Task: estimate the hybrid DFT (HSE06) result for a Na atom occupying a Zn lattice site adjacent to a N atom occupying an O lattice site (Na$_{\mathrm{Zn}}$–N$_{\mathrm{O}}$) in ZnO (remark: the host may rearrange around N_O(+3); a level of Na_Zn may be missing).
Answer: binding energy E$_b$ (positive = bound) for (N$_{\mathrm{O}}$–Na$_{\mathrm{Zn}}$)$^{+2}$ from N$_{\mathrm{O}}^{+3}$ + Na$_{\mathrm{Zn}}^{-1}$ 1.93 eV

Q: What does hybrid DFT (HSE06) give for a H interstitial adjacent to a H interstitial (H$_{\mathrm{i}}$–H$_{\mathrm{i}}$) in CuAu-type InGaAs$_2$ (an ordered alloy)?
A: The binding energy E$_b$ (positive = bound) for (H$_{\mathrm{i}}$–H$_{\mathrm{i}}$)$^{0}$ from H$_{\mathrm{i}}^{+1}$ + H$_{\mathrm{i}}^{+1}$ + 2 e⁻ is 1.42 eV.

Task: estimate the hybrid DFT (HSE06) result for a H interstitial adjacent to an O vacancy (H$_{\mathrm{i}}$–V$_{\mathrm{O}}$) in hafnon (HfSiO$_4$).
Answer: binding energy E$_b$ (positive = bound) for E$_F$ at the VBM -0.15 eV and binding energy E$_b$ (positive = bound) for neutral defects 2.20 eV

Q: What does hybrid DFT (HSE06) give for Mg on Ga's site next to a vacancy of Ga in zinc-blende GaAs [F-43m] (remark: Mg_Ga–v_Ga(0) can rearrange into a lower defect; the host may rearrange around Mg_Ga–v_Ga(0); Mg_Ga–v_Ga can rearrange into a lower defect; v_Ga can rearrange into a lower defect)?
A: The binding energy E$_b$ (positive = bound) for E$_F$ at the VBM is 0.91 eV and the binding energy E$_b$ (positive = bound) for neutral defects is 0.91 eV.

Task: estimate the hybrid DFT (HSE06) result for Sr on Hf's site next to Y on Hf's site in HfZrO4 [Pc] (an ordered alloy) (remark: the host may rearrange around Sr_Hf(+1)).
Answer: binding energy E$_b$ (positive = bound) for (Sr$_{\mathrm{Hf}}$–Y$_{\mathrm{Hf}}$)$^{0}$ from Sr$_{\mathrm{Hf}}^{+1}$ + Y$_{\mathrm{Hf}}^{-1}$ 0.34 eV

Task: estimate the hybrid DFT (HSE06) result for Mg on B's site next to a vacancy of B in BN [F-43m] (remark: Mg_B–v_B(0) can rearrange into a lower defect; Mg_B–v_B can rearrange into a lower defect).
Answer: binding energy E$_b$ (positive = bound) for (Mg$_{\mathrm{B}}$–V$_{\mathrm{B}}$)$^{0}$ from Mg$_{\mathrm{B}}^{0}$ + V$_{\mathrm{B}}^{0}$ 1.27 eV

Task: estimate the hybrid DFT (HSE06) result for an O atom occupying a N lattice site adjacent to a Ge atom occupying an Al lattice site (O$_{\mathrm{N}}$–Ge$_{\mathrm{Al}}$) in AlN.
Answer: binding energy E$_b$ (positive = bound) for E$_F$ at the VBM -1.12 eV, binding energy E$_b$ (positive = bound) for E$_F$ at midgap -1.12 eV, binding energy E$_b$ (positive = bound) for E$_F$ at the CBM 1.85 eV and binding energy E$_b$ (positive = bound) for neutral defects 3.30 eV

Task: estimate the DFT (r2SCAN) result for a H interstitial adjacent to a Si atom occupying an Al lattice site (H$_{\mathrm{i}}$–Si$_{\mathrm{Al}}$) in theta-Al$_2$O$_3$ [C2/m, #12].
Answer: binding energy E$_b$ (positive = bound) for (Si$_{\mathrm{Al}}$–H$_{\mathrm{i}}$)$^{+2}$ from Si$_{\mathrm{Al}}^{+1}$ + H$_{\mathrm{i}}^{+1}$ -0.44 eV and binding energy E$_b$ (positive = bound) for (Si$_{\mathrm{Al}}$–H$_{\mathrm{i}}$)$^{0}$ from Si$_{\mathrm{Al}}^{+1}$ + H$_{\mathrm{i}}^{-1}$ 1.06 eV

Task: estimate the DFT (r2SCAN) result for a Sc atom occupying a Ga lattice site adjacent to a Fe atom occupying a Ga lattice site (Sc$_{\mathrm{Ga}}$–Fe$_{\mathrm{Ga}}$) in GaN.
Answer: binding energy E$_b$ (positive = bound) for (Fe$_{\mathrm{Ga}}$–Sc$_{\mathrm{Ga}}$)$^{0}$ from Fe$_{\mathrm{Ga}}^{0}$ + Sc$_{\mathrm{Ga}}^{0}$ 0.06 eV and binding energy E$_b$ (positive = bound) for (Fe$_{\mathrm{Ga}}$–Sc$_{\mathrm{Ga}}$)$^{-1}$ from Fe$_{\mathrm{Ga}}^{-1}$ + Sc$_{\mathrm{Ga}}^{0}$ 0.13 eV

Q: What does hybrid DFT (HSE06) give for a Mg atom occupying a Hf lattice site adjacent to a La atom occupying a Hf lattice site (Mg$_{\mathrm{Hf}}$–La$_{\mathrm{Hf}}$) in monoclinic HfO$_2$?
A: The binding energy E$_b$ (positive = bound) for E$_F$ at midgap is -0.14 eV and the binding energy E$_b$ (positive = bound) for E$_F$ at the CBM is -0.14 eV.

Q: What does DFT (r2SCAN) give for Hf on Si's site next to Hf on Si's site in β-Si3N4 [P63/m]?
A: The binding energy E$_b$ (positive = bound) for (Hf$_{\mathrm{Si}}$–Hf$_{\mathrm{Si}}$)$^{0}$ from Hf$_{\mathrm{Si}}^{0}$ + Hf$_{\mathrm{Si}}^{0}$ is 0.01 eV, the binding energy E$_b$ (positive = bound) for (Hf$_{\mathrm{Si}}$–Hf$_{\mathrm{Si}}$)$^{-1}$ from Hf$_{\mathrm{Si}}^{-1}$ + Hf$_{\mathrm{Si}}^{0}$ is 0.57 eV and the binding energy E$_b$ (positive = bound) for (Hf$_{\mathrm{Si}}$–Hf$_{\mathrm{Si}}$)$^{-2}$ from Hf$_{\mathrm{Si}}^{-1}$ + Hf$_{\mathrm{Si}}^{-1}$ is 0.41 eV.

Q: What does hybrid DFT (HSE06) give for Si on As's site next to interstitial H in cubic BAs [F-43m]?
A: The binding energy E$_b$ (positive = bound) for E$_F$ at the VBM is 1.67 eV, the binding energy E$_b$ (positive = bound) for E$_F$ at midgap is 1.39 eV, the binding energy E$_b$ (positive = bound) for E$_F$ at the CBM is -0.34 eV and the binding energy E$_b$ (positive = bound) for neutral defects is 2.30 eV.